Mg₃BN₃ (magnesium boronitride) (P4/mmm), neutral Mg-site vacancy, Wyckoff site 2h, x = 0.5, y = 0.5, z = 0.26, magnesium-rich growth by DFT-r2SCAN => formation energy 2.41 eV
ordered Hf₀.₂₅Zr₀.₇₅O₂ (P1̄), neutral Zr-site vacancy, 2i, frac. coords. 0.22 0.71 0.52, μ_Zr at the Zr-rich limit by DFT-r2SCAN => formation energy 15.12 eV
Cr₃C₂ (trichromium dicarbide) (Pnma), neutral C-site vacancy, 4c position, (x, y, z) = (0.1, 0.25, 0.29), carbon-rich environment by DFT-r2SCAN => formation energy 0.33 eV
Ba2SrCu3F14 (C2/c), neutral Ba vacancy, Ba-rich by DFT-r2SCAN => formation energy 11.74 eV
vacancy-ordered double perovskite K2PdCl6 (Fm-3m), neutral Pd vacancy, Pd-rich by DFT-r2SCAN (remark: ends as Cl on Pd's site beside a vacancy of Cl) => formation energy 4.55 eV
Cr₃Ge (Pm3̄n), neutral Cr-site vacancy, at the Cr-rich extreme by DFT-r2SCAN => formation energy 0.70 eV
K₂Ru(SO₄)₂·6H₂O (P2₁/c), neutral K-site vacancy, at the K-rich extreme by DFT-r2SCAN => formation energy 2.68 eV
GaRuO4 (P21/c), neutral O vacancy, site 4e at 0.16 0.19 0.35, O-rich by DFT-r2SCAN => formation energy 2.20 eV
Ti₄VPd (C2/m), neutral Ti-site vacancy, 4i, frac. coords. 0.34 0 0.67, μ_Ti at the Ti-rich limit by DFT-r2SCAN (remark: ends as V on Ti's site beside a vacancy of V) => formation energy 2.03 eV
SrAlO(BO₃) (Pccn), neutral O-site vacancy, Wyckoff 8e, x = 0.03, y = 0.54, z = 0.72, oxygen-rich growth conditions by DFT-r2SCAN => formation energy 6.24 eV
Ca5Ge2N6 (C2/m), neutral N vacancy, site 4i at 0.35 0 0.08, N-rich by DFT-r2SCAN => formation energy 1.27 eV
Cs₃CoBr₅ (I4/mcm), neutral Co-site vacancy, at the Co-rich extreme by r2SCAN+U+rVV10 => formation energy 3.67 eV
Zn₂GeSiP₄ (I4̄), neutral Ge-site vacancy, at the Ge-rich extreme by DFT-r2SCAN (remark: ends as P on Ge's site beside a vacancy of P) => formation energy 2.82 eV
BiTaO4 (Pnna), neutral O vacancy, site 8e at 0.08 0.1 0.91, O-rich by DFT-r2SCAN => formation energy 4.39 eV
zinc orthosilicate phase II, neutral Zn-site vacancy, at the Zn-rich extreme by DFT-r2SCAN => formation energy 7.22 eV
Sc2Rh5SiB2 (P4/mbm), neutral Si vacancy, Si-rich by DFT-r2SCAN => formation energy 2.27 eV
Ga₇BN₈ (Cm), neutral B-site vacancy, at the B-rich extreme by DFT-r2SCAN => formation energy 6.32 eV
CdAl₄P₄Se (R3m), neutral Al-site vacancy, 3a position, fractional coordinates 0, 0, 0.59, aluminum-rich environment by DFT-r2SCAN (remark: ends as Se on Al's site beside a vacancy of Se) => formation energy 4.28 eV
CaGe4O9 (C2), neutral Ge vacancy, site 4c at 0.22 0.29 0.32, Ge-rich by DFT-r2SCAN => formation energy 9.27 eV
SrN₂ (strontium pernitride) (I4/mmm), neutral N-site vacancy, at the N-rich extreme by DFT-r2SCAN => formation energy 1.05 eV
Rb3BAs2 (C2/c), neutral As vacancy, As-rich by r2SCAN+rVV10 => formation energy 3.67 eV
Ba7SrTi8O24 (I4mm), neutral Ti vacancy, site 8c at 0.25 0.25 0.88, Ti-rich by DFT-r2SCAN => formation energy 13.43 eV
CaFe₃O(PO₄)₃ (P2₁/m), neutral O-site vacancy, Wyckoff 2e, x = 0.12, y = 0.25, z = 0.09, oxygen-rich growth conditions by r2SCAN+U => formation energy 3.21 eV
SrCu₂Sb₂ (P4/nmm), neutral Sr-site vacancy, at the Sr-rich extreme by DFT-r2SCAN => formation energy 3.49 eV